Crystal & Symmetry & Functional & Result \\
\hline
Mg$_{6}$Ag$_{5}$Ga intermetallic & Cmmm & r²SCAN & Ag 4d PDOS at E$_{F}$ (states/eV/Ag atom) 0.026; Ga 4s PDOS at E$_{F}$ (states/eV/Ga atom) 0.077; Ga 4p PDOS at E$_{F}$ (states/eV/Ga atom) 0.40 \\
tin tantalum telluride SnTa$_{2}$Te$_{4}$ & P2$_{1}$/c & r2SCAN+rVV10 & Sn 5s PDOS at E$_{F}$ (states/eV/Sn atom) 0.004; Sn 5p PDOS at E$_{F}$ (states/eV/Sn atom) 0.016; Ta 5d PDOS at E$_{F}$ (states/eV/Ta atom) 0.065; Te 5s PDOS at E$_{F}$ (states/eV/Te atom) 0.001; Te 5p PDOS at E$_{F}$ (states/eV/Te atom) 0.013 \\
CoZn$_{2}$ intermetallic & Cmcm & r²SCAN & Co 3d PDOS at E$_{F}$ (states/eV/Co atom) 0.43; Zn 3d PDOS at E$_{F}$ (states/eV/Zn atom) 0.006 \\
VNiPt3 & C2/c & r²SCAN & V 3d PDOS at E$_{F}$ (states/eV/V atom) 1.44; Ni 3d PDOS at E$_{F}$ (states/eV/Ni atom) 1.49; Pt 5d PDOS at E$_{F}$ (states/eV/Pt atom) 0.62 \\
Sc3IrC4 & Immm & r²SCAN & Sc 3d PDOS at E$_{F}$ (states/eV/Sc atom) 0.32; Ir 5d PDOS at E$_{F}$ (states/eV/Ir atom) 0.44; C 2p PDOS at E$_{F}$ (states/eV/C atom) 0.19 \\
Nb6RuAu & Pm-3 & r²SCAN & Nb 4d PDOS at E$_{F}$ (states/eV/Nb atom) 0.67; Ru 4d PDOS at E$_{F}$ (states/eV/Ru atom) 0.27; Au 5d PDOS at E$_{F}$ (states/eV/Au atom) 0.27 \\
Mg$_{3}$PdPt$_{2}$ intermetallic & P4/mmm & r²SCAN & Pd 4d PDOS at E$_{F}$ (states/eV/Pd atom) 0.090; Pt 5d PDOS at E$_{F}$ (states/eV/Pt atom) 0.092 \\
SrAuSb & P63/mmc & r2SCAN+rVV10 & Sr 4d PDOS at E$_{F}$ (states/eV/Sr atom) 0.011; Au 5d PDOS at E$_{F}$ (states/eV/Au atom) 0.011; Sb 5s PDOS at E$_{F}$ (states/eV/Sb atom) 0.006; Sb 5p PDOS at E$_{F}$ (states/eV/Sb atom) 0.042 \\